DFT results

When trigonal Ag2AlInO4 (P-31m, no. 162) is calculated with HSEsol (remark: doubtful: it includes the strain energy of another functional's geometry), the mixing energy relative to AgInO2 and AgAlO2 in the P63/mmc structure is 42.33 meV/atom.